Within HSE06 hybrid DFT, CoFI (P2$_1$/m) is found to have a computed band gap of 2.34 eV. Within MACE-MPA-0 (machine-learned potential), Mn$_2$N (dimanganese nitride) (P6$_3$/mmc) ((0001) biaxial strain, ε = +3.6%) is found to have a volume of 9.8 Å³/atom. Within HSE06 hybrid DFT, CoAuCu (P3m1) is found to have a lowest optical phonon at the zone centre (negative if imaginary) of 71.07 cm⁻¹. Within DFT (PBEsol), Ag4TeS7 (P1) (+1.2% biaxial strain in the (001) plane) is found to have an energy relative to the unstrained cell of 1.346 meV/atom and a mean in-plane stress, positive in tension of 0.850 GPa. Within DFT (PBEsol), ZrWFe$_2$ (P4/mmm) is found to have a volume of 14.3 Å³/atom. Within HSE06 hybrid DFT, AuAgIn$_3$Sn (Pmm2) is found to have a density of states within about 0.4 eV of the Fermi level of 0.331 states/eV per atom. BaFe$_2$C$_2$ (I4/mmm) ((001) in-plane biaxial strain of +3%, no out-of-plane cell relaxation) was studied in MN12-SX, where its computed band gap equals 0.00 eV. Within BEEF-vdW, Mg$_4$SnSe$_2$Te$_3$ (R3m) ((0001) biaxial strain, ε = +2%) (remark: without LO-TO splitting) is found to have a highest zone-center phonon frequency of 268 cm-1. ordered In$_{0.5}$Ga$_{0.5}$S (R3m) ((0001) in-plane biaxial strain of -3%, no out-of-plane cell relaxation) was studied in rev-vdW-DF2, where its energy relative to the unstrained cell equals 16.48 meV/atom and its mean in-plane stress, positive in tension equals -3.886 GPa. Within r²SCAN+rVV10, Mo$_2$CrMn$_3$ (R-3m) ((0001) biaxial strain, ε = -0.5%) is found to have a volume of 12.2 Å³/atom. Within SCAN+rVV10, fluorite titanium(IV) oxide (Fm-3m) is found to have a formation energy of -3.21 eV/atom. In experiments on TiO2 (phase not stated), the formation enthalpy is -939.7 kJ/mol (298.15 K). Within SOGGA, TiNbP$_2$ (P-3m1) (at the lattice parameters of TiWP$_2$) is found to have a density of states within about 0.2 eV of the Fermi level of 0.620 states/eV per atom and a mean Fermi velocity of 3.625 10⁵ m/s. Within WC, SrAlPt$_2$Ga$_4$ (Amm2) (at the lattice parameters of SrMgPt$_2$Ga$_4$) is found to have a density of states within about 0.2 eV of the Fermi level of 0.382 states/eV per atom. GeGa2O4 (Ama2) (+2% biaxial strain in the (010) plane) was studied in MACE-MPA-0 (machine-learned potential), where its energy relative to the unstrained cell equals 4.442 meV/atom and its mean in-plane stress, positive in tension equals 2.286 GPa. Li$_2$Hg$_2$TeSe (C2/m) was studied in PET-MAD-S 1.6 (machine-learned potential) (remark: without LO-TO splitting), where its highest zone-center phonon frequency equals 386 cm-1. NbSi4C5 (I-4m2) was studied in r2SCAN meta-GGA, where its density of states within about 0.2 eV of the Fermi level equals 0.319 states/eV per atom, its shear modulus (Hill average) equals 120.1 GPa, its Young's modulus (Hill average) equals 303.7 GPa, its elastic constant C11 equals 448.7 GPa, its elastic constant C12 equals 39.75 GPa and its elastic constant C13 equals 147.9 GPa.